Calculated properties

The initial uptake of RuO4 after the inhibitor hexanethiol (100 Pa; a full layer wherever it stays) on adsorbate-free Cu(111) against model SiOCH (methylated a-SiO2, 2.8 Si-bound CH3 and 1.4 OH per square nanometre) (under 10 Pa of precursor) was studied in transition-state theory on rev-vdW-DF2//r2SCAN+rVV10 (no better than guessing on published processes) (remark: this method missed its lab check on sticking probabilities; first steps on ideal surfaces, not a film's selectivity; one patch of a glass that a learned potential made; the slab may have a lower form; this approach missed its lab check on selectivity; uptake on Cu(111) is rough; uptake on SiOCH may be too low), where its log10 of the uptake rate on Cu(111) over that on SiOCH (150 °C) equals -5.6 and its log10 of the uptake rate on Cu(111) over that on SiOCH (250 °C) equals -4.4.